Task: estimate the DFT (PBEsol) result for Mg2InO2(BO3) [P2/m].
Answer: K0 136 GPa

Q: What does r2SCAN meta-GGA give for BeSnP₂ [P4̄m2, tetragonal] (temperature: 300)?
A: The κL along c at 300 K (r2SCAN-BTE) is 29.75 W m-1 K-1 and the r2SCAN isotope effect P = (κ_pure − κ_nat)/κ_nat on the lattice thermal conductivity at 300 K is 19.0 %.

Task: estimate the r²SCAN+rVV10 result for RbTlGa₂Te₃(110) surface [C2/m, monoclinic].
Answer: E_surf 0.36 J m-2

Q: What does r²SCAN+rVV10 give for MoReS₃Cl [P1̄, triclinic] (temperature: 300)?
A: The directionally averaged lattice thermal conductivity κl at 300 K for a monoisotopic composition (Peierls–Boltzmann equation, r2SCAN) is 25.91 W m-1 K-1, the 4-phonon to total scattering rate ratio for heat-carrying modes (phonon BTE, r2SCAN, 300 K) is 1.8 % and the κ-weighted median phonon MFP (r2SCAN, BTE, 300 K) is 147.6 nm.